Simulation summary

1. hexagonal SiC (4H, P6₃mc) with 3.0×10²¹ O atoms/cm³ occupying 6.25% of the Si positions, r2SCAN cell dimensions of the dopant-free crystal, periodic neutral dopants, k site 4-fold coordinated by C, local point group m, spin-orbit effects excluded: LAK on r²SCAN geometries (remark: not checked against measurements; the structure may be peculiar to so small a cell; another form is close in energy, and other methods may prefer it; the valence band edge is ill-defined) computed band centre of the O p gap band above the VBM 0.22 eV, computed minimum energy of the O p in-gap band above the VBM -0.03 eV, computed upper bound of the O p-derived gap state, referenced to the valence band edge 0.54 eV, occupancy of the O p level in the band gap 100 %, O-projected weight of the O p-derived gap state 36 %